{"formula": "In5P4As", "sg": "I-4m2", "xc": "DFT (PBE)", "elastic Debye temperature θ_D [K]": 277.5}
{"formula": "PtPdTe4", "sg": "C2/m", "xc": "SevenNet-l3i5 (machine-learned potential)", "elastic Debye temperature θ_D [K]": 161.2}
{"formula": "MoSnCdO6", "sg": "P312", "xc": "DFT (PBE)", "elastic Debye temperature θ_D [K]": 342.8}
{"formula": "Pt6SiGe2", "sg": "P-6", "xc": "PET-OMAD-S (machine-learned potential)", "elastic Debye temperature θ_D [K]": 196.9}
{"formula": "HgMgLi2", "sg": "P4/mmm", "xc": "DFT (PBE)", "elastic Debye temperature θ_D [K]": 219.8}
{"formula": "PbSnSi2Ge4", "sg": "Cm", "xc": "DFT (r2SCAN)", "elastic Debye temperature θ_D [K]": 311.6}
{"formula": "In3PAs2", "sg": "Imm2", "xc": "PET-OMAD-S (machine-learned potential)", "elastic Debye temperature θ_D [K]": 248.8}
{"formula": "GaBNP", "sg": "Pmn21", "xc": "PET-OMat-S (machine-learned potential)", "elastic Debye temperature θ_D [K]": 743.5}
{"formula": "GaNaF4", "sg": "Cmcm", "xc": "PET-MAD-S 1.6 (machine-learned potential)", "elastic Debye temperature θ_D [K]": 445.5}
{"formula": "WMoZrHf3N6", "sg": "R3", "xc": "SevenNet-0 (machine-learned potential)", "elastic Debye temperature θ_D [K]": 428.5}
{"formula": "ZrHgS3", "sg": "R-3c", "xc": "DFT (PBEsol)", "elastic Debye temperature θ_D [K]": 255.9}
{"formula": "Li2NaRbO2", "sg": "Pmn21", "xc": "SevenNet-0 (machine-learned potential)", "elastic Debye temperature θ_D [K]": 319.4}
{"formula": "ZrVS4", "sg": "Pc", "xc": "MACE-MPA-0 (machine-learned potential)", "elastic Debye temperature θ_D [K]": 337.9}
{"formula": "Sn3Mg4SiN8", "sg": "P3m1", "xc": "MACE-MPA-0 (machine-learned potential)", "elastic Debye temperature θ_D [K]": 497.7}
{"formula": "Ca4TeSe3", "sg": "Pm-3m", "xc": "DFT (PBEsol)", "elastic Debye temperature θ_D [K]": 306.8}
{"formula": "WNiPbSrO6", "sg": "F-43m", "xc": "PET-OMat-S (machine-learned potential)", "elastic Debye temperature θ_D [K]": 397.1}
{"formula": "VBi2SbO8", "sg": "P-1", "xc": "SevenNet-0 (machine-learned potential)", "elastic Debye temperature θ_D [K]": 373.6}
{"formula": "Zn2SnSiO6", "sg": "R3", "xc": "SevenNet-l3i5+D3(BJ) (machine-learned potential)", "elastic Debye temperature θ_D [K]": 416.7}
{"formula": "AlGaIn2O6", "sg": "R3", "xc": "SevenNet-l3i5 (machine-learned potential)", "elastic Debye temperature θ_D [K]": 522.0}
{"formula": "AlScN2", "sg": "P4/mmm", "xc": "DFT (PBE)", "elastic Debye temperature θ_D [K]": 968.3}
{"formula": "GaSc2InO6", "sg": "R3", "xc": "DFT (PBEsol)", "elastic Debye temperature θ_D [K]": 549.3}
{"formula": "Ru3LaSiGe", "sg": "P63/mmc", "xc": "PET-OMAD-S (machine-learned potential)", "elastic Debye temperature θ_D [K]": 375.4}
{"formula": "Ga2In3As5", "sg": "Cm", "xc": "DFT (PBE)", "remark": "doubtful", "elastic Debye temperature θ_D [K]": 261.4}
{"formula": "In3AlAg4", "sg": "P-6m2", "xc": "PET-OMAD-S (machine-learned potential)", "elastic Debye temperature θ_D [K]": 188.3}
{"formula": "InGaSe2", "sg": "P2/m", "xc": "SevenNet-l3i5 (machine-learned potential)", "elastic Debye temperature θ_D [K]": 213.0}
{"formula": "In2Al2SiO8", "sg": "C2/m", "xc": "SevenNet-0 (machine-learned potential)", "elastic Debye temperature θ_D [K]": 523.1}
{"formula": "SnZnMgGeO6", "sg": "R3", "xc": "SevenNet-0 (machine-learned potential)", "elastic Debye temperature θ_D [K]": 462.8}
{"formula": "LiNaH4O2Cl2", "sg": "Cmcm", "xc": "DFT (PBE)", "elastic Debye temperature θ_D [K]": 361.9}
{"formula": "SnAl3Li4Sr4", "sg": "P3m1", "xc": "SevenNet-l3i5 (machine-learned potential)", "elastic Debye temperature θ_D [K]": 232.2}
{"formula": "AlGa4As5", "sg": "R3m", "xc": "PET-OMat-S (machine-learned potential)", "elastic Debye temperature θ_D [K]": 328.1}
{"formula": "GaIn3As2P2", "sg": "Amm2", "xc": "DFT (r2SCAN)", "elastic Debye temperature θ_D [K]": 294.9}
{"formula": "ScBSO2", "sg": "Cc", "xc": "MACE-MPA-0 (machine-learned potential)", "elastic Debye temperature θ_D [K]": 540.6}